Computed values

HSE06-D3(BJ)//r²SCAN+rVV10 gives the etch step I2(g) → I (on its neighbour I) + I (on the site's own Ge), with the surface's Ge-I parted (the first reaction of I2 near the Ge-Ge back bond of (*Ge)GeI3; once the site has reacted with 2 HI) on Ge(111), with one H on each top Ge atom (1.25 nm² cell) (remark: r2SCAN+rVV10 missed its lab check on barriers; another bond may react more easily) an activation energy from the adsorbed state of 1.04 eV, an ETS − E_separated reactants of 0.21 eV and a transition-state energy relative to the final state, ETS − EFS of 1.00 eV.